{"compound": "PrPt3B", "space_group": "P4mm", "method": "r2SCAN+SOC", "remark": "The undoped crystal's own electrons and holes change the coefficient by 10 μV/K or more up to 10²¹ per cm³ at 300 K, up to 10²¹ at 600 K and up to 10²¹ at 900 K, and the second set's often at heavier doping and lower temperature too. Those values, of which some even have their sign reversed, hang on the overlap, and on giving electrons and holes the same relaxation time. r2SCAN can close a real gap. In the DFT code and without spin-orbit coupling, HSE06 gives these bands no gap", "ni at 300 K [cm⁻³]": 1.9e+21, "ni at 600 K [cm⁻³]": 1.9e+21, "ni at 900 K [cm⁻³]": 1.9e+21}